Computed values

Task: estimate the r2SCAN+D3(BJ)-ATM result for TlCdCsCl$_6$ (11$\bar{2}$0) (P312, No. 149) (10.2 Å thick layer).
Answer: valence band maximum below the vacuum level 7.52 eV

Task: estimate the HSE06 hybrid DFT result for Ba$_2$GeO$_2$S$_2$ (010) (P2$_1$/m, No. 11) (12.2 Å thick layer).
Answer: valence band maximum below the vacuum level 6.29 eV

Q: What does r2SCAN+rVV10 give for a sheet of Sb$_6$S$_4$Se$_2$Te$_3$ (Cm, No. 8) (1L) (remark: doubtful)?
A: The valence band maximum below the vacuum level is 5.15 eV.

Q: What does r2SCAN meta-GGA give for GaTlSe$_2$ (100) (I4/mcm, No. 140) (11.9 Å thick layer)?
A: The valence band maximum below the vacuum level is 6.01 eV.

Task: estimate the HSE06 hybrid DFT result for NiGeO$_3$ (11$\bar{2}$0) (R$\bar{3}$, No. 148) (4.9 Å thick layer).
Answer: valence band maximum below the vacuum level 7.80 eV

Q: What does HSE06 hybrid DFT give for SnPb$_5$Te$_6$ (010) (C2/m, No. 12) (20.4 Å thick layer)?
A: The valence band maximum below the vacuum level is 4.69 eV.

Task: estimate the vdW-DF3-opt2 result for a sheet of SnZrHfS$_6$.
Answer: valence band maximum below the vacuum level 6.84 eV

Task: estimate the TASK result for MoCsO$_3$ (110) (P2$_1$/m, No. 11) (8.0 Å thick layer).
Answer: valence band maximum below the vacuum level 3.33 eV

Task: estimate the HSE06 hybrid DFT result for a sheet of PbFAt.
Answer: valence band maximum below the vacuum level 6.51 eV

Task: estimate the r2SCAN+D3(BJ) result for fergusonite NbLuO$_4$ (110) (14.0 Å thick layer).
Answer: valence band maximum below the vacuum level 5.76 eV

Q: What does TM give for MnAgO$_2$ (100) (C2/m, No. 12) (10.7 Å thick layer) (remark: not the ground state)?
A: The valence band maximum below the vacuum level is 4.68 eV.

Task: estimate the DFT (PBEsol) result for AlGa$_2$PAs$_2$ (010) (Imm2, No. 44) (17.8 Å thick layer).
Answer: valence band maximum below the vacuum level 5.15 eV

Task: estimate the HSE06 hybrid DFT result for AlIn$_2$As$_2$Sb (100) (I$\bar{4}$m2, No. 119) (8.6 Å thick layer).
Answer: valence band maximum below the vacuum level 5.05 eV

Task: estimate the PBEsol+D3 result for Cs$_2$GeBr$_6$ (110) (Fm$\bar{3}$m, No. 225) (7.5 Å thick layer).
Answer: valence band maximum below the vacuum level 6.22 eV

Q: What does HISS give for GeSi$_5$ (001) (P2$_1$/m, No. 11) (slab thickness 9.5 Å, H-passivated)?
A: The valence band maximum below the vacuum level is 5.34 eV.

Q: What does DFT (PBEsol) give for SnInBr$_3$ (0001) (R$\bar{3}$, No. 148) (14.2 Å thick layer)?
A: The valence band maximum below the vacuum level is 5.09 eV.

Experimentally, SnBaO3 (Pm-3m) has an ionisation energy of 7.01 eV.
Task: estimate the DFT (PBEsol) result for SnBaO$_3$ (010) (C2/c, No. 15) (10.4 Å thick layer).
Answer: valence band maximum below the vacuum level 4.27 eV

Task: estimate the r2SCAN+D3(BJ)-ATM result for ZnMgS$_2$ (010) (Pnma, No. 62) (5.5 Å thick layer).
Answer: valence band maximum below the vacuum level 5.87 eV

Q: What does r2SCAN meta-GGA give for BeH$_2$ (110) (I$\bar{4}$2d, No. 122) (13.9 Å thick layer)?
A: The valence band maximum below the vacuum level is 7.90 eV.

Q: What does DFT-LDA give for a sheet of SnCu$_2$Cl$_6$ (R$\bar{3}$, No. 148) (2 layers thick)?
A: The valence band maximum below the vacuum level is 6.24 eV.

Q: What does BEEF-vdW give for the (010) surface of InGaB2As4 (P1) (5.5 Å film)?
A: The valence band maximum below the vacuum level is 5.31 eV.

Task: estimate the DFT (PBEsol) result for the (010) surface of MgHg2Te3 (Cc) (20.6 Å film).
Answer: valence band maximum below the vacuum level 5.08 eV

Task: estimate the GAM result for selenium at the sulfur position (site 1 of 3) in a sheet of AlInS$_3$ (substituted fraction x = 1/24).
Answer: valence band maximum below the vacuum level 6.84 eV

Task: estimate the HSE06@PBE result for the (11-20) surface of Zn2STe (R3m) (6.1 Å film).
Answer: valence band maximum below the vacuum level 6.10 eV

Q: What does DFT (PBEsol) give for AgNO$_3$ (001) (P2$_1$2$_1$2, No. 18) (5.1 Å thick layer)?
A: The valence band maximum below the vacuum level is 6.72 eV.

Task: estimate the r2SCAN meta-GGA result for the (010) surface of Al2MnWO8 (Cmmm) (9.7 Å film).
Answer: valence band maximum below the vacuum level 7.21 eV

Task: estimate the HSE06 hybrid DFT result for Y$_3$CeS$_6$ (010) (P2$_1$/m, No. 11) (3.9 Å thick layer) (remark: doubtful: this k-mesh is coarse for a metal).
Answer: valence band maximum below the vacuum level 6.22 eV

Q: What does vdW-DF-cx give for KAs$_2$ (110) (C2/m, No. 12) (13.7 Å thick layer)?
A: The valence band maximum below the vacuum level is 3.61 eV.

Q: What does DFT (PBEsol) give for Zn$_2$Cd$_2$S$_3$Te (11$\bar{2}$0) (R3m, No. 160) (4.0 Å thick layer)?
A: The valence band maximum below the vacuum level is 5.90 eV.

Q: What does r2SCAN meta-GGA give for the (110) surface of MgZnTe2 (I-42d) (15.5 Å film)?
A: The valence band maximum below the vacuum level is 5.75 eV.

Task: estimate the r2SCAN meta-GGA result for ZnCd$_2$Te$_3$ (010) (Cc, No. 9) (6.7 Å thick layer).
Answer: valence band maximum below the vacuum level 5.53 eV

In experiments on ZnO (P63mc), the ionisation energy is 7.3 eV (n-type, depends on adsorbed gases).
Q: What does vdW-DF2 give for ZnO (110) (I4/m, No. 87) (5.8 Å thick layer)?
A: The valence band maximum below the vacuum level is 6.20 eV.